Relaxed structures from a DFT study of interstitial K at the Frank partial of vacancy type in Si (Fd-3m)

They can include metastable forms and reference structures, such as a clean host or a free molecule. Learned potentials proposed many of the starting structures, and made any amorphous part.

The host after the guest has left (Si616), relaxed in r2SCAN:
616
Lattice="21.269 -20.057 -2.2998 19.0102 20.057 1.6686 0 0 15.3992" pbc="T T T"
Si 31.87 -7.074 -0.563
Si 34.055 -6.092 -0.582
Si 34.091 -3.711 -0.613
Si 29.593 -3.129 -0.602
Si 36.292 -2.805 -0.586
Si 29.711 -10.596 -0.451
Si 36.163 -0.413 -0.526
Si 22.988 -13.383 -0.355
Si 23.023 -11.03 -0.366
Si 25.252 -10.154 -0.398
Si 25.291 -7.794 -0.406
Si 20.734 -7.299 -0.364
Si 27.482 -6.79 -0.446
Si 20.729 -4.993 -0.366
Si 27.522 -4.411 -0.447
Si 16.344 -4.164 -0.353
Si 22.931 -4.216 -0.38
Si 18.594 -1.132 -0.388
Si 33.828 0.338 -0.445
Si 18.429 -17.292 -0.308
Si 20.702 -16.529 -0.325
Si 20.732 -14.177 -0.328
Si 16.16 -13.342 -0.28
Si 16.188 -10.973 -0.284
Si 18.471 -10.347 -0.324
Si 18.493 -8.026 -0.339
Si 14.022 -6.877 -0.292
Si 14.039 -4.543 -0.333
Si 22.734 -1.939 -0.324
Si 24.832 -1.101 -0.279
Si 24.612 1.16 -0.261
Si 11.762 -9.714 -0.184
Si 11.734 -7.325 -0.157
Si 26.824 1.53 -0.191
Si 7.366 -6.052 -0.077
Si 7.399 -3.634 -0.034
Si 9.667 -2.883 -0.043
Si 2.818 -0.381 0.061
Si 0.568 0.39 0.05
Si 7.313 0.444 0.14
Si 9.547 -0.344 0.244
Si 29.803 0.558 1.148
Si 30.788 -3.947 1.295
Si 13.177 -1.363 1.266
Si 39.7 -0.386 1.33
Si 37.446 0.378 1.329
Si 30.733 -6.358 1.365
Si 33.008 -3.04 1.353
Si 15.455 -1.131 1.419
Si 30.486 2.959 1.371
Si 32.818 3.606 1.413
Si 32.89 6.044 1.438
Si 26.363 -13.252 1.539
Si 26.394 -10.876 1.521
Si 28.574 -9.879 1.481
Si 28.616 -7.491 1.469
Si 24.138 -7.116 1.526
Si 24.153 -4.783 1.533
Si 26.353 -3.808 1.493
Si 19.606 -1.915 1.548
Si 15.424 1.134 1.518
Si 28.547 7.36 1.491
Si 28.523 9.745 1.523
Si 21.856 -17.288 1.596
Si 24.114 -16.487 1.581
Si 17.313 -14.133 1.632
Si 24.135 -14.123 1.567
Si 19.591 -13.423 1.601
Si 19.623 -11.081 1.594
Si 21.879 -10.306 1.563
Si 15.112 -10.09 1.647
Si 21.907 -7.971 1.555
Si 15.111 -7.746 1.628
Si 17.4 -7.236 1.589
Si 17.422 -4.938 1.572
Si 19.641 -4.221 1.561
Si 12.969 -3.65 1.591
Si 26.156 -1.502 1.592
Si 21.748 -1.142 1.6
Si 32.908 -0.691 1.638
Si 17.531 1.954 1.586
Si 23.934 4.195 1.633
Si 26.234 4.589 1.627
Si 26.256 6.918 1.607
Si 21.788 8.043 1.646
Si 24.087 10.983 1.617
Si 24.103 13.344 1.633
Si 12.841 -10.642 1.724
Si 27.582 0.417 1.701
Si 21.681 1.158 1.66
Si 23.821 1.925 1.737
Si 17.355 4.232 1.669
Si 12.77 4.424 1.734
Si 19.555 5.009 1.654
Si 19.55 7.315 1.67
Si 14.994 7.803 1.712
Si 15.032 10.16 1.72
Si 21.807 10.36 1.651
Si 17.26 11.039 1.691
Si 17.293 13.39 1.698
Si 19.547 14.185 1.675
Si 19.575 16.535 1.689
Si 21.846 17.292 1.676
Si 8.419 -6.996 1.831
Si 10.663 -6.367 1.793
Si 10.666 -3.948 1.84
Si 12.801 6.8 1.752
Si 10.569 10.585 1.764
Si 3.985 -3.549 1.924
Si 6.254 -2.799 1.908
Si 10.687 3.15 1.933
Si 6.223 3.665 1.94
Si 6.233 6.059 1.911
Si 8.412 7.058 1.876
Si 6.194 -0.385 2.038
Si 3.957 0.41 1.995
Si 3.989 2.803 1.956
Si 10.561 0.684 2.224
Si 30.727 -0.73 2.845
Si 12.601 -0.115 3.134
Si 29.768 -3.086 3.219
Si 31.876 -7.067 3.301
Si 34.07 -6.1 3.306
Si 34.105 -3.724 3.31
Si 36.321 -2.813 3.272
Si 36.418 -0.422 3.287
Si 34.211 0.349 3.319
Si 34.026 2.777 3.306
Si 36.291 3.555 3.288
Si 29.713 -10.593 3.401
Si 25.263 -10.14 3.45
Si 25.31 -7.773 3.442
Si 27.505 -6.742 3.398
Si 27.584 -4.337 3.389
Si 16.45 -1.895 3.365
Si 14.215 1.589 3.438
Si 29.606 4.015 3.362
Si 29.622 6.42 3.401
Si 31.869 7.026 3.373
Si 18.442 -17.28 3.543
Si 20.712 -16.52 3.525
Si 20.741 -14.168 3.522
Si 22.996 -13.374 3.495
Si 23.032 -11.02 3.483
Si 18.488 -10.331 3.525
Si 18.507 -8.011 3.509
Si 20.747 -7.285 3.483
Si 20.746 -4.977 3.48
Si 14.039 -4.543 3.516
Si 16.344 -4.164 3.496
Si 22.951 -4.199 3.463
Si 22.807 -1.916 3.504
Si 18.592 -1.131 3.461
Si 24.933 -1.105 3.535
Si 18.53 1.168 3.516
Si 25.174 7.781 3.538
Si 25.175 10.123 3.535
Si 27.449 10.673 3.467
Si 16.196 -13.314 3.565
Si 16.207 -10.951 3.564
Si 14.023 -6.877 3.558
Si 24.902 1.158 3.646
Si 20.669 1.941 3.573
Si 27.31 3.697 3.557
Si 13.969 3.874 3.634
Si 20.647 4.247 3.574
Si 16.159 4.823 3.604
Si 22.865 4.966 3.563
Si 16.161 7.148 3.629
Si 22.887 7.264 3.567
Si 18.388 7.997 3.6
Si 18.411 10.328 3.61
Si 20.664 11.101 3.582
Si 20.693 13.439 3.594
Si 16.149 14.125 3.629
Si 22.968 14.144 3.567
Si 16.174 16.486 3.633
Si 18.426 17.295 3.618
Si 11.764 -9.712 3.666
Si 11.734 -7.324 3.693
Si 11.664 7.492 3.69
Si 11.706 9.879 3.687
Si 13.89 10.874 3.653
Si 13.924 13.246 3.653
Si 7.365 -6.051 3.773
Si 7.397 -3.632 3.816
Si 9.665 -2.883 3.807
Si 27.196 1.39 3.778
Si 9.554 6.327 3.801
Si 2.819 -0.378 3.909
Si 0.571 0.392 3.897
Si 7.359 2.88 3.868
Si 9.54 3.897 3.851
Si 7.308 0.444 3.988
Si 9.542 -0.345 4.092
Si 30.981 0.387 4.965
Si 13.174 -1.364 5.114
Si 30.745 -6.327 5.227
Si 30.798 -3.899 5.18
Si 32.978 -2.882 5.216
Si 33.151 -0.439 5.247
Si 39.745 -0.382 5.208
Si 37.516 0.393 5.217
Si 30.665 2.919 5.216
Si 32.921 3.658 5.248
Si 28.577 -9.864 5.327
Si 28.623 -7.47 5.315
Si 26.353 -3.842 5.341
Si 15.451 -1.131 5.267
Si 32.938 6.078 5.277
Si 28.553 7.363 5.346
Si 24.116 -16.483 5.433
Si 24.138 -14.119 5.418
Si 26.365 -13.247 5.388
Si 19.628 -11.076 5.445
Si 26.397 -10.868 5.371
Si 21.882 -10.305 5.413
Si 21.907 -7.972 5.404
Si 17.403 -7.234 5.437
Si 24.136 -7.124 5.373
Si 17.426 -4.936 5.42
Si 24.153 -4.796 5.373
Si 19.646 -4.219 5.407
Si 12.968 -3.651 5.44
Si 19.629 -1.913 5.381
Si 21.778 -1.144 5.426
Si 15.42 1.134 5.368
Si 17.527 1.955 5.435
Si 28.525 9.747 5.376
Si 21.86 -17.284 5.451
Si 17.326 -14.119 5.485
Si 19.6 -13.415 5.453
Si 15.114 -10.09 5.496
Si 15.113 -7.745 5.477
Si 26.096 -1.558 5.497
Si 21.722 1.156 5.482
Si 23.874 1.912 5.55
Si 17.354 4.233 5.517
Si 23.945 4.187 5.482
Si 26.244 4.577 5.478
Si 19.554 5.011 5.502
Si 26.265 6.909 5.454
Si 19.548 7.317 5.519
Si 21.787 8.044 5.495
Si 21.806 10.362 5.5
Si 17.259 11.04 5.542
Si 24.086 10.985 5.467
Si 24.102 13.346 5.483
Si 19.547 14.188 5.525
Si 19.577 16.537 5.54
Si 21.847 17.296 5.525
Si 12.842 -10.646 5.572
Si 10.662 -6.367 5.643
Si 12.766 4.425 5.583
Si 12.799 6.801 5.603
Si 14.992 7.805 5.562
Si 15.031 10.161 5.573
Si 10.571 10.589 5.622
Si 17.294 13.39 5.55
Si 8.419 -6.995 5.681
Si 10.665 -3.947 5.69
Si 8.413 7.059 5.728
Si 3.985 -3.546 5.774
Si 6.254 -2.797 5.758
Si 27.746 0.123 5.768
Si 3.957 0.411 5.848
Si 3.989 2.805 5.807
Si 10.684 3.15 5.782
Si 6.223 3.666 5.791
Si 6.234 6.06 5.762
Si 6.194 -0.384 5.889
Si 10.554 0.683 6.072
Si 29.776 -0.668 6.717
Si 12.594 -0.119 6.981
Si 34.061 -6.063 7.14
Si 34.092 -3.669 7.138
Si 29.623 -3.135 7.072
Si 36.32 -2.797 7.124
Si 36.398 -0.403 7.141
Si 36.314 3.574 7.147
Si 29.712 -10.586 7.249
Si 31.877 -7.057 7.155
Si 16.457 -1.894 7.205
Si 34.193 0.409 7.167
Si 34.051 2.822 7.174
Si 29.636 3.97 7.18
Si 29.632 6.392 7.237
Si 31.875 7.021 7.215
Si 22.994 -13.378 7.347
Si 23.028 -11.025 7.335
Si 25.257 -10.15 7.301
Si 25.296 -7.789 7.294
Si 20.742 -7.291 7.332
Si 27.489 -6.781 7.254
Si 20.741 -4.985 7.327
Si 27.53 -4.401 7.256
Si 16.346 -4.163 7.344
Si 22.945 -4.21 7.308
Si 18.602 -1.132 7.294
Si 18.549 1.168 7.349
Si 14.201 1.589 7.282
Si 27.449 10.675 7.317
Si 18.442 -17.277 7.403
Si 20.712 -16.52 7.381
Si 20.74 -14.17 7.375
Si 16.186 -13.321 7.417
Si 16.201 -10.957 7.415
Si 18.482 -10.336 7.374
Si 18.501 -8.017 7.359
Si 14.023 -6.877 7.407
Si 14.04 -4.543 7.365
Si 22.761 -1.931 7.365
Si 24.871 -1.111 7.415
Si 20.694 1.939 7.396
Si 27.328 3.67 7.388
Si 20.648 4.245 7.418
Si 22.864 4.963 7.405
Si 22.889 7.262 7.411
Si 25.176 7.777 7.381
Si 18.384 8 7.448
Si 25.176 10.121 7.381
Si 20.662 11.105 7.43
Si 20.692 13.442 7.444
Si 22.967 14.149 7.415
Si 11.764 -9.716 7.514
Si 11.734 -7.326 7.542
Si 24.85 1.154 7.506
Si 13.966 3.875 7.482
Si 16.156 4.825 7.452
Si 16.158 7.15 7.478
Si 11.664 7.491 7.543
Si 11.707 9.878 7.543
Si 18.41 10.331 7.461
Si 13.896 10.863 7.514
Si 13.937 13.23 7.522
Si 16.156 14.123 7.487
Si 16.188 16.485 7.495
Si 18.438 17.297 7.476
Si 7.365 -6.048 7.622
Si 27.133 1.371 7.643
Si 7.397 -3.63 7.666
Si 9.665 -2.882 7.657
Si 7.358 2.881 7.72
Si 9.54 3.896 7.703
Si 9.554 6.327 7.652
Si 2.834 -0.378 7.773
Si 0.595 0.396 7.771
Si 7.304 0.445 7.843
Si 9.541 -0.343 7.945
Si 30.751 0.359 8.758
Si 30.748 -3.881 9.02
Si 32.933 -2.873 9.044
Si 13.18 -1.365 8.962
Si 32.982 -0.433 8.995
Si 30.729 -6.315 9.073
Si 15.459 -1.131 9.111
Si 39.728 -0.381 9.063
Si 37.493 0.395 9.074
Si 30.623 2.9 9.069
Si 32.89 3.654 9.102
Si 32.922 6.074 9.13
Si 26.362 -13.251 9.24
Si 26.393 -10.873 9.222
Si 28.575 -9.872 9.181
Si 28.618 -7.481 9.17
Si 24.125 -7.133 9.225
Si 24.128 -4.805 9.23
Si 26.319 -3.855 9.201
Si 19.599 -1.918 9.233
Si 15.415 1.134 9.202
Si 28.556 7.35 9.184
Si 28.526 9.739 9.22
Si 21.85 -17.288 9.307
Si 24.11 -16.487 9.287
Si 17.311 -14.129 9.337
Si 24.133 -14.123 9.271
Si 19.588 -13.424 9.304
Si 19.619 -11.084 9.296
Si 21.874 -10.313 9.263
Si 15.109 -10.095 9.347
Si 21.897 -7.98 9.255
Si 15.109 -7.749 9.327
Si 17.398 -7.239 9.287
Si 17.422 -4.94 9.269
Si 19.641 -4.223 9.255
Si 12.969 -3.652 9.289
Si 21.74 -1.147 9.281
Si 21.691 1.153 9.331
Si 17.52 1.954 9.259
Si 23.941 4.189 9.326
Si 26.247 4.567 9.308
Si 19.549 5.013 9.344
Si 26.265 6.902 9.294
Si 21.783 8.048 9.335
Si 21.805 10.365 9.346
Si 24.084 10.992 9.31
Si 24.101 13.351 9.329
Si 12.837 -10.65 9.424
Si 26.059 -1.569 9.355
Si 23.834 1.918 9.405
Si 17.352 4.232 9.361
Si 12.768 4.424 9.435
Si 19.546 7.318 9.364
Si 14.995 7.8 9.417
Si 15.035 10.155 9.431
Si 17.261 11.038 9.396
Si 17.298 13.389 9.407
Si 19.55 14.187 9.38
Si 19.581 16.536 9.397
Si 21.85 17.296 9.38
Si 8.419 -6.994 9.527
Si 10.663 -6.368 9.492
Si 10.666 -3.948 9.539
Si 12.801 6.801 9.455
Si 10.57 10.597 9.474
Si 3.987 -3.547 9.628
Si 6.255 -2.797 9.611
Si 27.677 0.133 9.649
Si 10.687 3.15 9.633
Si 6.222 3.667 9.643
Si 6.233 6.062 9.612
Si 8.412 7.064 9.577
Si 6.193 -0.384 9.748
Si 3.954 0.412 9.714
Si 3.987 2.805 9.66
Si 10.564 0.684 9.923
Si 29.7 -0.661 10.621
Si 12.607 -0.117 10.831
Si 29.593 -3.131 10.932
Si 31.864 -7.049 11
Si 34.046 -6.055 10.985
Si 34.055 -3.659 10.975
Si 36.289 -2.794 10.965
Si 36.302 -0.4 10.965
Si 34.06 0.394 10.971
Si 34.016 2.811 11.023
Si 36.288 3.562 10.999
Si 29.609 3.971 11.029
Si 29.713 -10.591 11.1
Si 25.288 -7.796 11.144
Si 27.479 -6.787 11.106
Si 27.511 -4.406 11.11
Si 16.448 -1.897 11.06
Si 14.222 1.587 11.134
Si 29.619 6.392 11.087
Si 31.865 7.016 11.069
Si 20.689 -16.532 11.233
Si 20.725 -14.18 11.226
Si 22.983 -13.386 11.197
Si 23.02 -11.032 11.185
Si 18.474 -10.343 11.225
Si 25.25 -10.156 11.152
Si 18.494 -8.023 11.21
Si 20.733 -7.298 11.183
Si 20.727 -4.992 11.18
Si 14.038 -4.545 11.216
Si 16.343 -4.166 11.194
Si 22.928 -4.215 11.165
Si 22.724 -1.938 11.214
Si 18.59 -1.133 11.153
Si 18.501 1.166 11.188
Si 20.632 1.943 11.222
Si 27.301 3.684 11.237
Si 22.851 4.976 11.242
Si 25.166 7.792 11.212
Si 25.173 10.131 11.221
Si 27.448 10.675 11.16
Si 18.407 -17.291 11.258
Si 16.173 -13.33 11.269
Si 16.193 -10.965 11.266
Si 14.021 -6.879 11.258
Si 24.825 -1.115 11.258
Si 13.971 3.871 11.332
Si 20.637 4.248 11.261
Si 16.162 4.817 11.303
Si 16.165 7.141 11.329
Si 22.88 7.271 11.253
Si 18.389 7.995 11.3
Si 18.414 10.327 11.312
Si 20.665 11.101 11.282
Si 20.695 13.439 11.297
Si 16.151 14.13 11.336
Si 22.97 14.146 11.268
Si 16.179 16.493 11.346
Si 18.432 17.299 11.328
Si 11.761 -9.716 11.365
Si 11.733 -7.327 11.393
Si 24.799 1.15 11.353
Si 11.664 7.495 11.393
Si 11.706 9.883 11.393
Si 13.89 10.878 11.358
Si 13.925 13.254 11.362
Si 7.367 -6.052 11.472
Si 7.399 -3.633 11.516
Si 9.667 -2.883 11.507
Si 27.073 1.392 11.505
Si 9.555 6.33 11.5
Si 2.81 -0.378 11.633
Si 0.554 0.392 11.636
Si 7.361 2.881 11.569
Si 9.542 3.899 11.551
Si 7.315 0.445 11.691
Si 9.549 -0.344 11.793
Si 30.681 0.366 12.64
Si 13.179 -1.363 12.815
Si 30.72 -6.318 12.925
Si 30.728 -3.883 12.875
Si 32.91 -2.883 12.899
Si 32.906 -0.444 12.867
Si 39.647 -0.382 12.921
Si 37.363 0.38 12.941
Si 30.589 2.906 12.922
Si 28.574 -9.877 13.029
Si 28.614 -7.487 13.018
Si 15.457 -1.132 12.967
Si 32.864 3.635 12.961
Si 32.91 6.061 12.984
Si 28.54 7.364 13.026
Si 21.853 -17.29 13.148
Si 24.111 -16.488 13.131
Si 24.133 -14.124 13.117
Si 26.361 -13.252 13.088
Si 19.611 -11.093 13.146
Si 26.392 -10.875 13.071
Si 21.867 -10.319 13.114
Si 21.892 -7.985 13.105
Si 17.395 -7.241 13.138
Si 24.12 -7.135 13.076
Si 17.417 -4.943 13.121
Si 24.123 -4.806 13.082
Si 19.635 -4.226 13.109
Si 26.311 -3.848 13.056
Si 12.97 -3.65 13.139
Si 19.596 -1.921 13.091
Si 21.735 -1.146 13.142
Si 15.427 1.134 13.066
Si 17.536 1.952 13.132
Si 26.208 4.621 13.127
Si 26.244 6.941 13.128
Si 28.521 9.748 13.067
Si 17.291 -14.149 13.189
Si 19.573 -13.436 13.155
Si 15.105 -10.098 13.198
Si 15.107 -7.752 13.178
Si 26.014 -1.563 13.19
Si 21.602 1.152 13.155
Si 23.716 1.941 13.195
Si 17.356 4.229 13.216
Si 23.913 4.206 13.166
Si 19.554 5.008 13.199
Si 19.551 7.314 13.218
Si 21.788 8.043 13.191
Si 21.808 10.36 13.199
Si 17.261 11.039 13.243
Si 24.088 10.983 13.163
Si 24.104 13.344 13.182
Si 19.549 14.188 13.229
Si 19.579 16.538 13.246
Si 21.848 17.295 13.231
Si 12.833 -10.653 13.275
Si 10.663 -6.368 13.342
Si 12.771 4.421 13.283
Si 12.803 6.797 13.301
Si 14.997 7.799 13.261
Si 15.036 10.155 13.269
Si 10.565 10.602 13.321
Si 17.295 13.391 13.254
Si 8.42 -6.996 13.38
Si 10.667 -3.948 13.389
Si 8.413 7.061 13.427
Si 3.988 -3.551 13.475
Si 6.256 -2.799 13.459
Si 27.592 0.16 13.489
Si 3.991 2.804 13.508
Si 10.688 3.15 13.482
Si 6.225 3.666 13.491
Si 6.234 6.061 13.462
Si 6.2 -0.386 13.591
Si 3.964 0.41 13.553
Si 10.563 0.684 13.773
Si 29.594 -0.646 14.478
Si 12.604 -0.116 14.683
Si 16.451 -1.894 14.914
Si 33.962 2.768 14.894
Si 36.252 3.535 14.856
Si 29.564 4.007 14.861
Si 29.601 6.413 14.928
Si 31.854 7.011 14.92
Si 14.218 1.588 14.987
Si 27.249 3.77 15.049
Si 27.449 10.673 15.014
Si 18.535 1.168 15.065
Si 20.676 1.94 15.117
Si 20.643 4.245 15.12
Si 22.858 4.968 15.108
Si 22.886 7.265 15.113
Si 25.172 7.78 15.081
Si 18.389 7.995 15.15
Si 25.175 10.123 15.081
Si 20.666 11.099 15.132
Si 20.695 13.437 15.145
Si 22.97 14.143 15.117
Si 13.971 3.873 15.183
Si 16.162 4.821 15.154
Si 16.163 7.146 15.178
Si 11.666 7.489 15.238
Si 11.708 9.875 15.233
Si 18.413 10.326 15.16
Si 13.893 10.868 15.197
Si 13.926 13.238 15.192
Si 16.146 14.132 15.18
Si 16.171 16.498 15.184
Si 18.422 17.299 15.172
Si 9.555 6.326 15.349
Si 7.361 2.88 15.418
Si 9.542 3.896 15.401
